DFT results

[r2SCAN] non-crystalline InGaZnO4 formed by cooling at 3 kelvin per picosecond, O atom (bonded to 3 In and 1 Zn; 2.73 Å from the defect) at an O vacancy holding one H (charge -1; as H on metal; the missing O was bonded to 1 In, 1 Ga and 1 Zn; nearest metals In at 1.7 Å, Ga at 1.8 Å, Zn at 2.1 Å, Zn at 2.8 Å and Ga at 3.1 Å) (remark: not checked against measurements; a learned potential made the glass; metals trap two of the electrons, and in HSE06 such forms are almost never as stable as charge +1; without the cell's charged background, about 0.2 eV higher per unit of positive charge; with the core hole its sign may differ): ΔE_B(O 1s, initial state) with respect to the pristine-film O average = -0.35 eV, ΔE_B(O 1s, initial state) with respect to the same site in the defect-free cell = -0.06 eV